crystal	case	functional	result
intermediate species in Al–N bond rupture via HF attack on AlCl2(H2O)-NH2 (a molecular model of AlN) in aqueous medium	3 further explicit waters, etchant at 1 mol/L, a path on which the metal first binds the new group; at this point: with the bond whole and a new group other than water on the metal	B3LYP-D4/C-PCM	Al–N(leaving group) distance 2.012 Å; interatomic distance between Al and F in the new bond 1.779 Å; angle between the newly formed bond and the leaving-group bond 91 degrees
first-order saddle point for OH⁻-induced cleavage of the Al-N bond of AlF2(H2O)-NHAl(OH)2(H2O) (AlN cluster), in water	3 further explicit waters, etchant at 1 mol/L, hydrolysis; at this point: Al-N breaks	B3LYP-D4/C-PCM	Al–N(leaving group) distance 3.066 Å; magnitude of the imaginary vibrational frequency 84 cm-1